Simulation summary

| compound | space group | case | theory | remark | result |
|---|---|---|---|---|---|
| SrPd2Ga3 | P6/mmm, No. 191 | Zr_Sr, x_Zr = 16.7% | r2SCAN+SOC | - | density of states within about 0.4 eV of the Fermi energy 0.441 states/eV per atom |
| Nb3Au2 | I4/mmm, No. 139 | La_Nb (next to 5 Au and 9 Nb), on 1 of 15 sublattice sites | PBEsol | - | density of states within about 0.4 eV of the Fermi energy 0.693 states/eV per atom |
| CsIn3 | F222, No. 22 | Sn_In (6-fold site), on 1 of 18 sublattice sites | PBEsol | - | density of states within about 0.4 eV of the Fermi energy 0.332 states/eV per atom |
| Ca2Pt7ZnP3 | I-4m2, No. 119 | - | MS1 | - | density of states within about 0.4 eV of the Fermi energy 0.311 states/eV per atom |
| Ge5Si2C | Cm, No. 8 | V_Ge^{×} (site 2 of 5), 32-site supercell | r2SCAN | - | density of states within about 0.4 eV of the Fermi energy 0.161 states/eV per atom |
| Ag14GaSn | Amm2 | neutral Ag vacancy (site 1 of 7), 32-atom cell | PBEsol | - | density of states within about 0.4 eV of the Fermi energy 0.300 states/eV per atom |
| Sr5InGa5 | P-6m2, No. 187 | Ga_i^{×}, 33-site supercell | r2SCAN | - | density of states within about 0.4 eV of the Fermi energy 0.423 states/eV per atom |
| Ti4Co7Ge6 | Im-3m, No. 229 | Al_Co (6-fold site), on 1 of 14 sublattice sites | PBEsol | - | density of states within about 0.4 eV of the Fermi energy 0.826 states/eV per atom |
| Zr2WGe2 | P4/mbm, No. 127 | Hf_Zr, on 1 of 12 sublattice sites | mBEEF | - | density of states within about 0.4 eV of the Fermi energy 0.347 states/eV per atom |
| NbTi2Si2C5 | P3m1, No. 156 | Sb_Si (site 1 of 2), on 1 of 8 sublattice sites | HSE06 | - | density of states within about 0.4 eV of the Fermi energy 0.280 states/eV per atom |
| PtPd4Se8 | R-3m, No. 166 | - | r2SCAN+SOC | - | density of states within about 0.4 eV of the Fermi energy 0.380 states/eV per atom |
| Ti3VN4 | Cmmm | Mn substituting for V, 1 in 4 | HSE06 | doubtful: the cells may be in different spin or electronic states, so their differences needn't come from the stated change | density of states within about 0.4 eV of the Fermi energy 0.211 states/eV per atom |
| Mo8P5 | Pm, No. 6 | V_Mo^{×} (site 5 of 8), 26-site supercell | r2SCAN+SOC | - | density of states within about 0.4 eV of the Fermi energy 0.561 states/eV per atom |
| La4PtCu3 | Pmm2, No. 25 | - | PBEsol | - | density of states within about 0.4 eV of the Fermi energy 0.946 states/eV per atom; arithmetic mean of the Voigt and Reuss shear moduli 13.31 GPa; VRH-averaged elastic modulus E 37.14 GPa; maximum phonon frequency at Γ (simulation cell) 144.4 1/cm; ν (Hill average) 0.396; isotropic aggregate VP 3.077 km s⁻¹ |
| MgRh2BiO6 | R3, No. 146 | - | mBEEF | - | density of states within about 0.4 eV of the Fermi energy 0.266 states/eV per atom |
| Ag4CuIn | Cm, No. 8 | Cu_Ag^{×} (next to 8 Ag and 4 In), 36-site supercell | WC | - | density of states within about 0.4 eV of the Fermi energy 0.290 states/eV per atom |